Simulation summary

SnO2 in the amorphous state, reaction Sn-O + H2O → Sn-OH + H-O of one molecule with one Sn-O bond, at one 2.05 Å bond picked for a low transition state, with the attacked Sn bonded to 5 O, and the leaving O to 3 Sn at angles of 106° and 126° to the bond
functional: r2SCAN+rVV10
remark: this method missed its lab check on reaction energies; a learned potential made the glass; other bonds change too; the search is unsure in glasses with a metal; the attacked bond doesn't fully break
reaction energy ΔE referenced to the isolated molecule and the bare glass, negative if favorable: -0.92 eV

a-InGaZnO (In:Ga:Zn = 3:2:1), O atom (neighbours Ga at 1.86 Å (which has 4 O), In at 2.16 Å (5 O), In at 2.46 Å (6 O); 2.06 Å from the defect) at an O vacancy (charge +2; the missing O was bonded to 2 In and 1 Ga; nearest metals Ga at 2.1 Å, In at 2.4 Å, In at 2.4 Å, In at 3.5 Å and Ga at 3.7 Å)
functional: r2SCAN with half a core hole
remark: such values missed their lab check; a learned potential made the glass
shift in the O K-edge absorption threshold with respect to the same atom without the defect: -0.75 eV
defect-induced shift of the same atom's O K-edge absorption centroid: -0.37 eV

second transition state in the aqueous cleavage of the Si-O bond of Si(OSiH3)(CH3)2-OSiH3 (a cluster model of a low-k organosilicate) by HF with HCl, 3 further explicit waters, etchant at 1 mol/L, its parts already together, associative path; at this point: Si-O breaks
functional: B3LYP-D4/C-PCM
internuclear distance of the scissile Si–O bond to the leaving group: 2.303 Å
unsigned wavenumber of the imaginary mode: 64 cm-1

conversion of one adsorbed N2H4 to 2 adsorbed NH2 species on the iridium (111) surface precovered by CO at an areal density of 7.8 per nm², 1.03 nm² cell
functional: harmonic transition-state theory on optB88-vdW//rev-vdW-DF2
remark: the same calculation in rev-vdW-DF2 missed its lab check on clean surfaces' barriers; the layer rearranges into a higher form than its reference, and a lower one may exist; any barrier to entering the layer is left out; the saddle is mainly another motion than the bond's breaking
log10(s_r) at 300 °C, with s_r the reactive sticking coefficient without blocking by the layer: 0.0

rhodium silicide (RhSi) [Pnma], interstitial Zn diffusion, axes b < a < c
functional: r²SCAN
net Bader charge of the Zn atom in the transition state: 0.34 e
transition-state zinc magnetic moment: 0 μ_B
relaxation volume ΔV_rel at the transition state: 16.8 Å^3
minimum Zn-Si distance at the transition state: 2.37 Å
minimum Zn-Rh distance at the transition state: 2.37 Å

free-standing (10-10) film of 4 cation layers cut from hexagonal (P-3m1) La2O3, indexed on a 3.9 × 3.9 × 6.1 Å cell, 2×1 cell, with 2 H2O taken up on each face per 48 Å² cell
functional: PBEsol on r2SCAN+rVV10 geometries
remark: the same calculation in r2SCAN+rVV10 missed its lab check; the bare film is only metastable
reaction energy per H2O taken up by the bare film (negative if exothermic): -2.030 eV

reaction Rh(hfac)(CO)2* → Rh(hfac)(CO)* + CO* on Rh(211) precovered with 5.6 CO per nm², 1.78 nm² cell, hfac: hexafluoroacetylacetonate
functional: r2SCAN+rVV10//rev-vdW-DF2
remark: the same calculation in rev-vdW-DF2 missed its lab check on clean surfaces' barriers; the slab's lower magnetic state isn't used; it binds differently on the clean surface
coverage-induced shift of the transition-state energy from its clean-surface value, both relative to the gas phase: 1.36 eV

Ga2O3 in the amorphous state, O atom (bonded to 3 Ga; 2.84 Å from the defect) at an O vacancy with one H 2.4 Å away (charge -1; as H on metal; the missing O was bonded to 4 Ga; the metals nearest to the vacant site are Ga at 1.2 Å, Ga at 1.5 Å, Ga at 3.2 Å, Ga at 3.4 Å and Ga at 3.4 Å)
functional: HSE06 on r2SCAN geometries
remark: such values missed their lab check; a learned potential made the glass; metals trap two of the electrons
¹⁷O NMR quadrupolar coupling parameter C_Q: 5.79 MHz

Si3H8* → SiH3SiHSiH3* + H* on Si-terminated Mo3Si(110) with 8.9 Si/nm² preadsorbed, 1.35 nm² cell
functional: RPBE//rev-vdW-DF2
remark: not checked against measurements
surface reaction energy ΔE, each adsorbate in its own cell: -1.01 eV

H interstitial near the amorphous Y2O3/amorphous SiO2 interface, 3.8 Å into the amorphous Y2O3 from interface 1, bonded to 1 O at charge +2, bonded to 3 Y at charge -1
functional: HSE
remark: one site in one model; its depth differs with its charge; this method missed its lab check
ε(+1/-1) − E_VBM, a-Y2O3: 3.18 eV
E_C − E_t (+1/-1, a-Y2O3): 1.98 eV
ε(+1/-1) − E_VBM, a-SiO2: 4.74 eV
E_C − E_t (+1/-1, a-SiO2): 2.74 eV

polar Pca2₁ HfO2 with cation-site fractions of 6.25% Y and 3.12% W, stress-free, one quasi-random Hf29Y2WO64 cell, lowest unconstrained path found for polarization reversal in 32 formula units
functional: r2SCAN+rVV10
remark: not checked against measurements
polarization switching barrier: 52.0 meV per formula unit

isolated Au adatom on clean m-ZrO2(-111)
functional: transition-state theory on HSE06//r2SCAN+rVV10 with r2SCAN+rVV10's prefactor
remark: the same calculation in r2SCAN+rVV10 missed its lab check on barriers
Γ_hop per path in the second easiest direction at 25 °C: 8.5e+06 s⁻¹
Γ_hop per path in the second easiest direction at 100 °C: 1.1e+08 s⁻¹
Γ_hop per path in the second easiest direction at 250 °C: 1.9e+09 s⁻¹
Γ_hop per path in the second easiest direction at 400 °C: 9.3e+09 s⁻¹

wurtzite GaN [P63mc], S on N's site next to a vacancy of N, in its lowest form at each charge
functional: DD-r2SCAN
remark: the pair may not be bound; not checked against measurements
lowest principal value of the force dipole tensor at defect charge q = +2, Fermi level at the top of the valence band (positive when it dilates the crystal): 13.4 eV
elastic dipole tensor, middle principal component, q = +2, E_F at VBM, positive if the defect expands the lattice: 15.9 eV
largest principal value of the elastic dipole tensor in charge state +2 with the Fermi level at the VBM (positive for lattice expansion): 18.9 eV

solid Ni(tBu-dad)2, molecular crystal, space group P21/c
functional: rev-vdW-DF2
remark: this method missed its lab check on differences between like compounds; this functional's sublimation energies depend on the pseudopotentials
sublimation energy excluding zero-point and thermal contributions: 127.5 kJ mol⁻¹
solid-to-gas enthalpy change at 298 K: 124.7 kJ mol⁻¹
E(unrelaxed isolated molecule) − E(crystal per molecule): 129.1 kJ mol⁻¹
molecular relaxation energy (gas-phase minimum minus isolated molecule at its crystal geometry): -1.6 kJ mol⁻¹

(101) surface of α-cristobalite SiO2 bearing 2.4 trimethylsiloxy and 2.4 OH groups per square nanometer, S atom (bonded to C and Si of the surface) of reacted atomic S (turned into CH3S (with CH3 from the slab, on Si)), coverage 0.61 per nm²
functional: r2SCAN ΔSCF on r2SCAN+rVV10 geometries
remark: not checked against measurements; one of several forms of this termination; other products may be lower
sulfur 2p3/2 core-electron binding energy shift (ΔCEBE) from S bonded to 2 H in gaseous H2S: -3.00 eV
initial-state component of the S 2p3/2 binding energy shift with respect to S coordinated by 2 H atoms in gaseous H2S: -1.08 eV
screening contribution to the S 2p3/2 binding energy shift with respect to S bound to 2 H atoms in gaseous H2S: -1.92 eV

S/W(110) with 3.5 S atoms nm⁻² adsorbed on the originally clean surface, 0.85 nm² cell
functional: r2SCAN+rVV10
remark: from a provisional projection
average back-bond ICOHP to W before surface modification (bonds that stay intact, surface W that receives 1 added S): -2.60 eV
post-modification mean ICOHP of surviving W-W back bonds at surface W bonded to 1 added S: -2.46 eV

Zn2SiO4 in the amorphous state
functional: r2SCAN+rVV10
remark: a learned potential made the glass
density (ρ): 4.56 g/cm3

In-Ga-O in the amorphous phase (In:Ga at. ratio 1:1), O atom (bonded to 2 In and 1 Ga at 1.84 to 2.29 Å), defect-free, quenched sample 5
functional: r2SCAN with semicore states
remark: such values missed their lab check; a learned potential made the glass
¹⁷O NMR quadrupolar coupling parameter C_Q: 4.95 MHz

wurtzite beryllia [P63mc], B atom occupying a Be lattice site adjacent to a missing Be atom, charge -1, Cs symmetry, local vibrational mode: the only one, mainly a stretch of O-B
functional: PBEsol at r2SCAN's lattice
remark: its lab check passed, but had no case like this; may lie within the host's longitudinal optical band
harmonic wavenumber: 1130 cm-1

wurtzite Al0.67Sc0.33N(0001) capacitor with short-circuited Pt(111) electrodes, 8 cation planes thick, ordered alloy with zigzag chains of the rarer cation, fcc Pt strained to fit the film, abrupt single-domain model, with Nb in place of the metal of the electrode's first plane at its top interface, at the bottom electrode
functional: PBEsol with a finer k-mesh on r2SCAN+rVV10 geometries
remark: the same calculation in r2SCAN+rVV10 missed its lab check; an electrode reconstructed; includes any change in the interface's bonding
Δφ_Bn on switching P from pointing toward the electrode to pointing away from it: -0.42 eV

Cl migration along the Σ5 (210)[001] symmetric tilt grain boundary in fcc Ag
functional: GGA-PBEsol
remark: the same calculation in r2SCAN missed its lab check; may depend on the cell's width
Cl interstitial/interstitialcy migration energy, [1-20] direction: 0.47 eV

BI(CH3)2 + HI → BI2CH3 + CH4 (gas-phase protonolysis)
functional: transition-state theory with Eckart tunneling on ωB97M-V//ωB97X-D3(BJ)
remark: this method missed its lab check on rates
log10 of the high-pressure-limit rate constant (cm³ molecule⁻¹ s⁻¹) at 100 °C: -28.2
log10 of the high-pressure-limit rate constant (cm³ molecule⁻¹ s⁻¹) at 200 °C: -25.2
log10 of the high-pressure-limit rate constant (cm³ molecule⁻¹ s⁻¹) at 300 °C: -23.2
log10 of the high-pressure-limit rate constant (cm³ molecule⁻¹ s⁻¹) at 400 °C: -21.7

HfO2/GaAs(110) with Ga_As near the interface, 7.3 Å into the GaAs from interface 1, the upper (110) face of GaAs against HfO2, at a site bonded to 4 Ga
functional: r²SCAN
remark: one site in one model; the same calculation in HSE06 missed its lab check
thermodynamic charge-state transition energy (0/-1) from the valence band top of GaAs: 0.17 eV
thermodynamic charge-state transition energy (-1/-2) from the valence band top of GaAs: 0.47 eV

hydroxylated monoclinic HfO2(001), with 7.6 bridging OH per nm², then modified (added HCl: 5.7 per nm²), recoil ejection of H2O from the surface, kick along the outward normal to the group H2O as a whole, which has 1 O-Hf bond to the surface and whose O lies 1.14 Å below the highest atom, 1.06 nm² cell at 0 K, one trajectory after a recoil of 1.915 eV
functional: r2SCAN molecular dynamics
remark: may be off, as the trajectory didn't conserve energy well
mag. moment on the H2O (atomic spheres, 11.8 fs): 0.00 μ_B
mag. moment on the H2O (atomic spheres, 26.8 fs): 0.00 μ_B
mag. moment on the H2O (atomic spheres, 43.3 fs): 0.00 μ_B
mag. moment on the H2O (atomic spheres, 64.3 fs): 0.00 μ_B
mag. moment on the H2O (atomic spheres, 89.8 fs): 0.00 μ_B

bond scission of adsorbed N2H4 that gives NH2NH* and H* on platinum (111)
functional: harmonic transition-state theory on RPBE//rev-vdW-DF2
log10(k_f/s⁻¹) at 200 °C: 2.3
log10(k_f/s⁻¹) at 300 °C: 3.9
log10(k_f/s⁻¹) at 400 °C: 5.1
log10 of the backward rate constant in site⁻¹ s⁻¹ at 300 °C and unit coverages: 7.3
log10 of the reactive sticking coefficient at 300 °C: -6.4

Si2Cl6* → SiCl2SiCl3* + Cl* on the Si-terminated CoSi2(111) surface with 5.4 CH2CHCH2/nm² preadsorbed, 1.12 nm² cell
functional: harmonic transition-state theory on r2SCAN+rVV10//rev-vdW-DF2
remark: the same calculation in rev-vdW-DF2 missed its lab check on clean surfaces' barriers; the surface itself rearranges; the barrier may be too high, as the path starts above the reactants' lowest state; the layer rearranges into a higher form than its reference, and a lower one may exist; the barrier may be too low, as DFT didn't follow the whole path; may be too fast, as any rise to the separated fragments isn't counted
log10(k_f/s⁻¹) at 200 °C: -4.1
log10(k_f/s⁻¹) at 300 °C: -1.1
log10(k_f/s⁻¹) at 400 °C: 1.0

4H-silicon carbide [P63mc], Ti atom occupying a Si lattice site adjacent to O at an interstitial site, in its lowest form at each charge
functional: r²SCAN
remark: not checked against measurements
defect relaxation volume for q = 0: 15.1 Å^3
biaxial strain coefficient of the formation energy, (001) plane, tensile strain positive, charge state q = 0: -249 meV/%
lowest slope of formation energy vs. tensile strain among defect orientations, uniaxial stress along [100], charge 0: -118 meV/%
maximum ∂E_form/∂ε over orientations, uniaxial tension along [100] with lateral relaxation, charge state 0: -63 meV/%

β-Si3N4(10-10) surface with 4.5 NH2 groups and 4.5 NH groups per nm², etch step (*N)2SiF2 + HF(g) → (*N)SiF3 + *NH (HF breaking the Si-N back bond; once the site has reacted with 1 HF), 1.32 nm² cell
functional: HSE06-D3(BJ)//r2SCAN+rVV10
remark: not checked against measurements
energy change on adsorption of the intact reactant (negative if bound): -0.87 eV
E(product) − E(separated reactants): -1.04 eV

Ti5Si3 [P63/mcm], N trapped at a vacancy of Si, N next to 4 Ti, including the vacancy's formation, N taken from NH3 with release of H2, removed Si referred to the pure element
functional: r2SCAN+rVV10 on rescaled r2SCAN geometries
remark: not checked against measurements; a site further from the vacancy may bind it more
heat of solution without zero-point correction: 2.04 eV
solution energy including r2SCAN zero-point energy: 1.58 eV

aluminum nitride (AlN) [P63mc], interstitial N at the threading mixed (a+c) dislocation, Burgers vector 1/3⟨11-23⟩, line along [0001], glide plane (1-100), lowest core structure found, one defect per 10.0 Å of line
functional: r²SCAN
remark: not checked against measurements
charge transition level ε(+2/+1) at the dislocation core, relative to the bulk VBM: 0.94 eV
charge transition level ε(+1/0) at the dislocation core, relative to the bulk VBM: 1.27 eV
charge transition level ε(0/-1) at the dislocation core, relative to the bulk VBM: 1.50 eV
charge transition level ε(-1/-2) at the dislocation core, relative to the bulk VBM: 3.27 eV
charge transition level ε(-2/-3) at the dislocation core, relative to the bulk VBM: 3.44 eV
charge transition level ε(+1/0) in the bulk, relative to the VBM: 1.67 eV

inward diffusion of O at the Ru(10-11) surface, the most weakly bound atom of an adsorbed layer of 4.5 O atoms/nm² (3 per cell), with the others left on the surface, from its most stable site up to 2.15 Å deep to that 2.15 to 4.3 Å deep
functional: r2SCAN+rVV10 on rescaled rev-vdW-DF2 geometries
remark: not checked against measurements
zero-point-exclusive overall barrier height: 2.78 eV

Ga-Zn-O in the amorphous phase (Ga:Zn at. ratio 1:1), O atom (bonded to 2 Ga and 2 Zn; 3.53 Å from the defect) at interstitial H (charge -1; as H on metal; nearest metals Zn at 1.6 Å, Zn at 1.8 Å, Ga at 3.1 Å, Ga at 3.2 Å and Zn at 3.3 Å)
functional: LAK on r2SCAN geometries
remark: such values missed their lab check; a learned potential made the glass; usually not the lowest form at this charge
¹⁷O NMR quadrupolar coupling parameter C_Q: 1.57 MHz